intermetallic Ca3Ni2Zn7 (R-3m)
functional: r²SCAN
orbital-resolved DOS at E_F for Ca 3d (eV⁻¹ per Ca atom): 0.59
orbital-resolved DOS at E_F for Ni 3d (eV⁻¹ per Ni atom): 0.73
orbital-resolved DOS at E_F for Zn 3d (eV⁻¹ per Zn atom): 0.009

YNiZn (Pnma)
functional: r²SCAN
orbital-resolved DOS at E_F for Y 4d (eV⁻¹ per Y atom): 0.71
orbital-resolved DOS at E_F for Ni 3d (eV⁻¹ per Ni atom): 0.37
orbital-resolved DOS at E_F for Zn 3d (eV⁻¹ per Zn atom): 0.009

intermetallic Sr5Rh2Ag2 (Cmce)
functional: r²SCAN
orbital-resolved DOS at E_F for Sr 4d (eV⁻¹ per Sr atom): 0.41
orbital-resolved DOS at E_F for Rh 4d (eV⁻¹ per Rh atom): 0.63
orbital-resolved DOS at E_F for Ag 4d (eV⁻¹ per Ag atom): 0.010

intermetallic TaW3 (Cmcm)
functional: r²SCAN
orbital-resolved DOS at E_F for Ta 5d (eV⁻¹ per Ta atom): 0.22
orbital-resolved DOS at E_F for W 5d (eV⁻¹ per W atom): 0.25

intermetallic V3W4Mo4 (C2/m)
functional: r²SCAN
orbital-resolved DOS at E_F for V 3d (eV⁻¹ per V atom): 0.55
orbital-resolved DOS at E_F for W 5d (eV⁻¹ per W atom): 0.27
orbital-resolved DOS at E_F for Mo 4d (eV⁻¹ per Mo atom): 0.29

lanthanum yttrium tantalum nitride (La3Y2TaN6) (C2/m)
functional: r²SCAN
orbital-resolved DOS at E_F for La 5d (eV⁻¹ per La atom): 0.46
orbital-resolved DOS at E_F for La 4f (eV⁻¹ per La atom): 0.073
orbital-resolved DOS at E_F for Y 4d (eV⁻¹ per Y atom): 0.23
orbital-resolved DOS at E_F for Ta 5d (eV⁻¹ per Ta atom): 0.19
orbital-resolved DOS at E_F for N 2p (eV⁻¹ per N atom): 0.073

ordered PdIn0.5Al0.5 (P4/mmm)
functional: r²SCAN
orbital-resolved DOS at E_F for Pd 4d (eV⁻¹ per Pd atom): 0.20
orbital-resolved DOS at E_F for In 5s (eV⁻¹ per In atom): 0.071
orbital-resolved DOS at E_F for In 5p (eV⁻¹ per In atom): 0.34
orbital-resolved DOS at E_F for Al 3p (eV⁻¹ per Al atom): 0.27

lanthanum gallium arsenide (La2GaAs) (Cmcm)
functional: r2SCAN+rVV10
orbital-resolved DOS at E_F for La 5d (eV⁻¹ per La atom): 0.69
orbital-resolved DOS at E_F for La 4f (eV⁻¹ per La atom): 0.047
orbital-resolved DOS at E_F for Ga 4s (eV⁻¹ per Ga atom): 0.005
orbital-resolved DOS at E_F for Ga 4p (eV⁻¹ per Ga atom): 0.45
orbital-resolved DOS at E_F for As 4s (eV⁻¹ per As atom): 0.002
orbital-resolved DOS at E_F for As 4p (eV⁻¹ per As atom): 0.081

SrInSnBi (Pmmm)
functional: r2SCAN+rVV10
orbital-resolved DOS at E_F for Bi 6p (eV⁻¹ per Bi atom): 0.34

Sc6C2NSe3 (C2/m)
functional: r²SCAN
orbital-resolved DOS at E_F for Sc 3d (eV⁻¹ per Sc atom): 0.40
orbital-resolved DOS at E_F for C 2p (eV⁻¹ per C atom): 0.038
orbital-resolved DOS at E_F for N 2p (eV⁻¹ per N atom): 0.026
orbital-resolved DOS at E_F for Se 4p (eV⁻¹ per Se atom): 0.043

intermetallic YbMg (Pm-3m)
functional: r²SCAN
orbital-resolved DOS at E_F for Yb 5d (eV⁻¹ per Yb atom): 1.00
orbital-resolved DOS at E_F for Yb 4f (eV⁻¹ per Yb atom): 0.87

lanthanum gallium carbide (La4Ga2C) (I4/mmm)
functional: r²SCAN
orbital-resolved DOS at E_F for La 5d (eV⁻¹ per La atom): 0.12
orbital-resolved DOS at E_F for La 4f (eV⁻¹ per La atom): 0.015
orbital-resolved DOS at E_F for Ga 4s (eV⁻¹ per Ga atom): 0.001
orbital-resolved DOS at E_F for Ga 4p (eV⁻¹ per Ga atom): 0.096
orbital-resolved DOS at E_F for C 2p (eV⁻¹ per C atom): 0.052

intermetallic Sc3Pt4 (R-3)
functional: r²SCAN
orbital-resolved DOS at E_F for Sc 3d (eV⁻¹ per Sc atom): 0.44
orbital-resolved DOS at E_F for Pt 5d (eV⁻¹ per Pt atom): 0.12

intermetallic BaCu2Au3 (P6/mmm)
functional: r²SCAN
orbital-resolved DOS at E_F for Ba 5d (eV⁻¹ per Ba atom): 0.76
orbital-resolved DOS at E_F for Cu 3d (eV⁻¹ per Cu atom): 0.099
orbital-resolved DOS at E_F for Au 5d (eV⁻¹ per Au atom): 0.13

intermetallic ScZrAl2 (Pmma)
functional: r²SCAN
orbital-resolved DOS at E_F for Sc 3d (eV⁻¹ per Sc atom): 0.81
orbital-resolved DOS at E_F for Zr 4d (eV⁻¹ per Zr atom): 0.97
orbital-resolved DOS at E_F for Al 3p (eV⁻¹ per Al atom): 0.22

intermetallic Ti2NbIr (Ama2)
functional: r²SCAN
orbital-resolved DOS at E_F for Ti 3d (eV⁻¹ per Ti atom): 0.83
orbital-resolved DOS at E_F for Nb 4d (eV⁻¹ per Nb atom): 0.67
orbital-resolved DOS at E_F for Ir 5d (eV⁻¹ per Ir atom): 0.32

ZrZn22 (Fd-3m)
functional: r²SCAN
orbital-resolved DOS at E_F for Zr 4d (eV⁻¹ per Zr atom): 0.65
orbital-resolved DOS at E_F for Zn 3d (eV⁻¹ per Zn atom): 0.004

intermetallic CaMgPtGa (Amm2)
functional: r²SCAN
orbital-resolved DOS at E_F for Ca 3d (eV⁻¹ per Ca atom): 0.33
orbital-resolved DOS at E_F for Pt 5d (eV⁻¹ per Pt atom): 0.15
orbital-resolved DOS at E_F for Ga 4s (eV⁻¹ per Ga atom): 0.031
orbital-resolved DOS at E_F for Ga 4p (eV⁻¹ per Ga atom): 0.56

TmFe4Ge2 (Pnnm)
functional: r²SCAN
orbital-resolved DOS at E_F for Tm 5d (eV⁻¹ per Tm atom): 0.38
orbital-resolved DOS at E_F for Fe 3d (eV⁻¹ per Fe atom): 0.50
orbital-resolved DOS at E_F for Ge 4s (eV⁻¹ per Ge atom): 0.017
orbital-resolved DOS at E_F for Ge 4p (eV⁻¹ per Ge atom): 0.24

Y3GeS2 (Immm)
functional: r²SCAN
orbital-resolved DOS at E_F for Y 4d (eV⁻¹ per Y atom): 0.40
orbital-resolved DOS at E_F for Ge 4s (eV⁻¹ per Ge atom): 0.003
orbital-resolved DOS at E_F for Ge 4p (eV⁻¹ per Ge atom): 0.14
orbital-resolved DOS at E_F for S 3p (eV⁻¹ per S atom): 0.053

intermetallic HfCuAl (Amm2)
functional: r²SCAN
orbital-resolved DOS at E_F for Hf 5d (eV⁻¹ per Hf atom): 1.05
orbital-resolved DOS at E_F for Cu 3d (eV⁻¹ per Cu atom): 0.15
orbital-resolved DOS at E_F for Al 3p (eV⁻¹ per Al atom): 0.22

intermetallic La2TiPd9 (P4/mmm)
functional: r²SCAN
orbital-resolved DOS at E_F for La 5d (eV⁻¹ per La atom): 0.31
orbital-resolved DOS at E_F for La 4f (eV⁻¹ per La atom): 0.033
orbital-resolved DOS at E_F for Ti 3d (eV⁻¹ per Ti atom): 0.77
orbital-resolved DOS at E_F for Pd 4d (eV⁻¹ per Pd atom): 0.050

calcium scandium platinum silicide (Ca2ScPt3Si4) (P-4m2)
functional: r²SCAN
orbital-resolved DOS at E_F for Ca 3d (eV⁻¹ per Ca atom): 0.26
orbital-resolved DOS at E_F for Sc 3d (eV⁻¹ per Sc atom): 0.73
orbital-resolved DOS at E_F for Pt 5d (eV⁻¹ per Pt atom): 0.29
orbital-resolved DOS at E_F for Si 3p (eV⁻¹ per Si atom): 0.45

ordered Ni3Sn0.25Ge0.75 (P4/mmm)
functional: r²SCAN
orbital-resolved DOS at E_F for Ni 3d (eV⁻¹ per Ni atom): 0.56
orbital-resolved DOS at E_F for Sn 5s (eV⁻¹ per Sn atom): 0.001
orbital-resolved DOS at E_F for Sn 5p (eV⁻¹ per Sn atom): 0.067
orbital-resolved DOS at E_F for Ge 4s (eV⁻¹ per Ge atom): 0.00
orbital-resolved DOS at E_F for Ge 4p (eV⁻¹ per Ge atom): 0.065

CaCu9Sn2 (P4/mbm)
functional: r²SCAN
orbital-resolved DOS at E_F for Ca 3d (eV⁻¹ per Ca atom): 0.39
orbital-resolved DOS at E_F for Cu 3d (eV⁻¹ per Cu atom): 0.11
orbital-resolved DOS at E_F for Sn 5s (eV⁻¹ per Sn atom): 0.039
orbital-resolved DOS at E_F for Sn 5p (eV⁻¹ per Sn atom): 0.59

intermetallic Sc5Au4Al (P4/mmm)
functional: r²SCAN
orbital-resolved DOS at E_F for Sc 3d (eV⁻¹ per Sc atom): 0.76
orbital-resolved DOS at E_F for Au 5d (eV⁻¹ per Au atom): 0.099
orbital-resolved DOS at E_F for Al 3p (eV⁻¹ per Al atom): 0.24

intermetallic Ba8Pt5 (Amm2)
functional: r²SCAN
orbital-resolved DOS at E_F for Ba 5d (eV⁻¹ per Ba atom): 0.47
orbital-resolved DOS at E_F for Pt 5d (eV⁻¹ per Pt atom): 0.065

vanadium aluminum carbide (R-3m)
functional: r²SCAN
orbital-resolved DOS at E_F for V 3d (eV⁻¹ per V atom): 1.45
orbital-resolved DOS at E_F for Al 3p (eV⁻¹ per Al atom): 0.17
orbital-resolved DOS at E_F for C 2p (eV⁻¹ per C atom): 0.096

intermetallic Rh3AgZn4 (P4/mmm)
functional: r²SCAN
orbital-resolved DOS at E_F for Rh 4d (eV⁻¹ per Rh atom): 0.33
orbital-resolved DOS at E_F for Ag 4d (eV⁻¹ per Ag atom): 0.019
orbital-resolved DOS at E_F for Zn 3d (eV⁻¹ per Zn atom): 0.011

YRS (I4/mmm)
functional: r²SCAN
orbital-resolved DOS at E_F for Yb 5d (eV⁻¹ per Yb atom): 0.32
orbital-resolved DOS at E_F for Yb 4f (eV⁻¹ per Yb atom): 2.09
orbital-resolved DOS at E_F for Rh 4d (eV⁻¹ per Rh atom): 0.25
orbital-resolved DOS at E_F for Si 3p (eV⁻¹ per Si atom): 0.18

yttrium copper germanide (YCu2Ge) (Cmcm)
functional: r²SCAN
orbital-resolved DOS at E_F for Y 4d (eV⁻¹ per Y atom): 0.66
orbital-resolved DOS at E_F for Cu 3d (eV⁻¹ per Cu atom): 0.17
orbital-resolved DOS at E_F for Ge 4s (eV⁻¹ per Ge atom): 0.024
orbital-resolved DOS at E_F for Ge 4p (eV⁻¹ per Ge atom): 0.55

FeCo (Fd-3m)
functional: r²SCAN
orbital-resolved DOS at E_F for Fe 3d (eV⁻¹ per Fe atom): 0.44
orbital-resolved DOS at E_F for Co 3d (eV⁻¹ per Co atom): 0.64